an O vacancy in amorphous In-Zn oxide (In:Zn = 1:1) was studied in HSE06 (relaxed in HSE06) (remark: a learned potential made the glass; not checked against measurements), where its standard deviation over samples of the long-range migration barrier from the deepest site (charge +2) equals 0.13 eV.
interstitial H in amorphous In-Ga-Sn-Zn oxide (In:Ga:Sn:Zn = 2:1:1:2) was studied in HSE06 (relaxed in HSE06) (remark: a learned potential made the glass; the activation energy is too high, to judge by measurements on In-Ga-Zn oxides), where its standard deviation over samples of the long-range migration barrier from the deepest site (charge +1) equals 0.19 eV.